Computed values

## amorphous SiO2 with 4.1 OH/nm², tris(acetylacetonato)ruthenium adsorbed on a full inhibitor layer of bis(dimethylamino)dimethylsilane (bound by SiMe2(NMe2)2 + H* → SiC4H12N* + C2H7N; 2.1 per nm²), less one molecule per cell,, 1.45 nm² surface unit cell
HSE06-D3(BJ)//r2SCAN+rVV10 results
remark: not checked against measurements; one patch of a glass that a learned potential made; the reference layer relaxed to a lower form; the slab has a lower form
molecular E_ads, negative for exothermic adsorption: -1.33 eV